Computed values

crystal	symmetry	case	method	remark	oxygen-17 hyperfine interaction tensor eigenvalue closest to zero [MHz]	¹⁷O A-tensor eigenvalue of intermediate magnitude [MHz]	¹⁷O principal hyperfine coupling constant (largest in magnitude) [MHz]	core-polarisation term of the isotropic ¹⁷O HFCC [MHz]
B1 MgO	-	complex formed by Ga replacing Mg and Li replacing Mg, charge +1, spin 1/2, about Cs symmetry, nucleus: O with 5 Mg at 2.06 to 2.10 Å and 1 Li at 2.10 Å, 2.98 Å from the atom with the most spin, mean of 2 alike	DFT-HSE06	HSE06, which gave the structure, may spread the hole too far	4.59	4.61	-22.8	7.60
monoclinic HfO2	-	complex formed by La replacing Hf and Ta replacing Hf, charge +1, spin 1/2, about C1 symmetry, nucleus: O with 1 O at 2.09 Å and 4 Hf at 2.21 to 2.49 Å, 2.09 Å from the atom with the most spin	DFT-HSE06	-	0.88	1.92	-228	65.6
monoclinic ZrO2	P21/c, No. 14	complex formed by Cl replacing O and the O vacancy, charge +2, spin 1/2, on the O site with 3 Zr at a mean 2.09 Å and the O site with 3 Zr at a mean 2.09 Å, about C1 symmetry, nucleus: O with 4 Zr at 2.08 to 2.33 Å, 5.63 Å from the atom with the most spin	DFT-HSE06	-	-6.59	-6.62	-9.80	0.62
HfZrO4	Pc, No. 7	complex formed by Ta replacing Hf and the O vacancy, polar orthorhombic phase, Hf and Zr in alternate (001) planes, charge 0, spin 1/2, on the O site with 2 Hf and 2 Zr at a mean 2.19 Å, about C1 symmetry, nucleus: O with 1 Hf at 2.14 Å, 2 Zr at 2.15 to 2.21 Å and 1 Ta at 2.18 Å, 2.18 Å from the atom with the most spin	DFT-HSE06	-	3.58	-4.36	4.90	1.09
zircon-type HfSiO4	-	complex formed by Al replacing Si and La replacing Hf, charge -1, spin 1/2, about C1 symmetry, nucleus: O with 1 Al at 1.75 Å and 2 Hf at 2.05 to 2.80 Å, with the most spin	DFT-HSE06	-	69.1	70.3	-265	94.3